Calculated properties

OH-terminated amorphous HfO2 (6.7 OH nm⁻²), surface Hf atom (bonded to 6 O, and to O of the adsorbate; 3.3 Å below the adsorbate-free surface's top heavy atom; one of 2 alike) beside intact adsorbed hexafluoroacetylacetone (enol), adsorbate coverage of 0.84 per nm²
functional: r2SCAN ΔSCF on r2SCAN+rVV10 geometries
remark: its lab check passed, but had no case like this; one small patch, and a learned potential made the glass; its calibration, in a metal, may not carry over; at best metastable, as a reacted form is lower; a bond of the surface opens; less sure for a transition metal in a compound
Hf 4f7/2 XPS peak position on a binding-energy scale zeroed at the adsorbate-free surface's vacuum level and calibrated with one measured line: 21.01 eV